Computed values

rev-vdW-DF2 gives CH2CH2OH adsorbed on the Ru(0001) surface with 1.9 preadsorbed EtCp ligands per nm² (slab area 1.59 × 10⁻¹⁴ cm² per cell) (remark: this method missed its lab check on clean surfaces) a formation energy E_f with respect to gaseous CH4, H2O and H2 of 1.41 eV.
rev-vdW-DF2 gives CH3C(CH)OH* on Si-terminated NiSi2(111) (remark: this method missed its lab check) a formation energy E_f with respect to gaseous CH4, H2O and H2 of 2.71 eV.
HISS predicts that H interstitial near the amorphous Al2O3/amorphous InGa3Zn2O8 interface (0.6 Å inside a-InGa3Zn2O8 from interface 1, coordinated by 1 O (q = +1) or by 1 Ga and 1 Zn (q = -1), EF = EV of a-InGa3Zn2O8, H2 molecule reference) (remark: one site in one model; not checked against measurements) has a defect formation energy in charge state +1 of -4.44 eV.
r²SCAN+rVV10//rev-vdW-DF2 predicts that Mo(CH2CHCH2)(ads) on Mo(111) (remark: the same calculation in rev-vdW-DF2 missed its lab check) has a formation energy (reference species: Mo(s), CH4(g), H2(g)) of 1.61 eV.